DFT results

At the rev-vdW-DF2 level, CoH adsorbed on the Co(0001) surface (remark: some starts fell apart, so it may be short-lived) shows a d_min(Co_ads-Co_surf) of 2.19 Å, a closest H(ads)–Co(surf) contact of 1.78 Å and an intra-adsorbate Co–H bond length of 1.81 Å.

According to rev-vdW-DF2, Co(iPr-amd) adsorbed on Al/Co-terminated CoAl(110) (iPr-amd: N,N'-diisopropylacetamidinate) (remark: the program warned about an electronic state) has a d_min(Co_ads-Co_surf) of 2.20 Å, a closest Co(ads)–Al(surf) contact of 2.53 Å, a closest N(ads)–Al(surf) contact of 2.01 Å, a closest N(ads)–Co(surf) contact of 2.11 Å, a closest H(ads)–Co(surf) contact of 1.82 Å and a longest C-C bond length in the adsorbate of 1.53 Å.